First-principles data

crystal	symmetry	method	result
tantalum vanadium oxide (Ta<sub>2</sub>VO<sub>6</sub>)	P4<sub>2</sub>/mnm, no. 136	r2SCAN+U	largest local moment 2.15 μ_B; magnetisation μ<sub>0M</sub> 0.00 T; energy gain of the FM state over the most stable alternative spin configuration -10 meV per magnetic atom
intermetallic TaFe<sub>2</sub>	P6<sub>3</sub>/mmc, no. 194	r2SCAN	largest local moment 2.55 μ_B; magnetisation μ<sub>0M</sub> 1.24 T; magnitude of the spin polarization at the Fermi level 36 %; energy gain of the FM state over the most stable alternative spin configuration 43 meV per magnetic atom
strontium copper niobium oxide (Sr<sub>3</sub>CuNb<sub>2</sub>O<sub>9</sub>)	C2/m, no. 12	r2SCAN	largest local moment 0.70 μ_B; magnetisation μ<sub>0M</sub> 0.00 T; energy gain of the FM state over the most stable alternative spin configuration -3 meV per magnetic atom
LaMn4Al8	I4/mmm	r2SCAN	largest local moment 2.96 μ_B; magnetisation μ<sub>0M</sub> 0.00 T; magnitude of the spin polarization at the Fermi level 0.00 %; energy gain of the FM state over the most stable alternative spin configuration -9 meV per magnetic atom
CuCrSbO6	P42nm	r2SCAN+U	largest local moment 1.69 μ_B; magnetisation μ<sub>0M</sub> 0.00 T; energy gain of the FM state over the most stable alternative spin configuration -92 meV per magnetic atom
Sr2MnTiO5	Ima2	r2SCAN+U	largest local moment 3.93 μ_B; magnetisation μ<sub>0M</sub> 0.00 T; energy gain of the FM state over the most stable alternative spin configuration -40 meV per magnetic atom
intermetallic ScMn<sub>2</sub>Pd<sub>9</sub>	P4/mmm, no. 123	r2SCAN	largest local moment 4.18 μ_B; magnetisation μ<sub>0M</sub> 0.00 T; magnitude of the spin polarization at the Fermi level 0.00 %; energy gain of the FM state over the most stable alternative spin configuration -10 meV per magnetic atom
Ni6BeSi	P4/mmm	r2SCAN	largest local moment 0.37 μ_B; magnetisation μ<sub>0M</sub> 0.27 T; magnitude of the spin polarization at the Fermi level 54 %; energy gain of the FM state over the most stable alternative spin configuration 27 meV per magnetic atom